Simulation summary

β-Si3N4(0001) with 6.0 NH2 and 6.0 NH per nm², band of the Ru-N stretch of NH bonded to Ru and Si (mixed with the skeletal bend at Si bonded to four N; one mode per cell) at the reacting site after the step N-H* + Ru(EtCp)(dmpd) → N-Ru(EtCp)* + Hdmpd (dmpd = 2,4-dimethylpentadienyl), 1.5 nm² cell; r²SCAN+rVV10 (remark: the product may have lower forms; less sure, as it couples to atoms that were held); relative weight of the specified vibration in the band: 42 %
adsorbate-free (-111) face of monoclinic-phase ZrO2, band of the rock of CH3 bonded to Si (the higher in wavenumber of 2 such; 3 modes per cell) at the reacting site after the step SiMe3(NMe2) → SiMe3* + NMe2*, A_cell = 1.3 nm²; r²SCAN+rVV10 (remark: the product may have lower forms); relative weight of the specified vibration in the band: 69 %
hydroxylated α-cristobalite SiO2(101) (single silanols, 4.9 OH/nm²), band of the bend of OH bonded to Si (mixed with the Si-O stretch of OH bonded to Si; 3 modes per cell) at the reacting site after the step Al-O-H* + HfCl4 → Al-O-HfCl3* + HCl (earlier: AlMe3 monomer binds at O-H and loses Me as CH4, then H2O replaces the grafted group's Me with OH, releasing CH4 (twice)), A_cell = 1.6 nm²; r²SCAN+rVV10 (remark: the product may have lower forms); relative weight of the specified vibration in the band: 68 %
a-InGaZnO4 terminated by OH at an areal density of 6.9 nm⁻², band of the rock of CH3 bonded to C (the 2nd highest in wavenumber of 4 such; one mode per cell) at the reacting site before the step O-AlMe(OiPr)* + H2O → O-Al(OH)(OiPr)* + CH4 (earlier: AlMe2(OiPr) monomer binds at O-H and loses Me as CH4), A_cell = 1.2 nm²; r²SCAN+rVV10 (remark: one small patch, and a learned potential made the glass); relative weight of the specified vibration in the band: 76 %